Calculated properties

With PET-OMat-S (machine-learned potential), we obtain for In₂GaAlSb₄ [P3m1] (remark: without LO-TO splitting) a highest-frequency Γ mode without LO–TO splitting of 293 cm⁻¹. With r2SCAN, we obtain for alpha-germanium(II) telluride (at 6 GPa) (remark: without LO-TO splitting) a highest-frequency Γ mode without LO–TO splitting of 135 cm⁻¹. Measurements on GeTe (rhombohedral, R3m) at ambient pressure find a highest zone-centre phonon of 122 cm⁻¹ (A1 mode, Raman).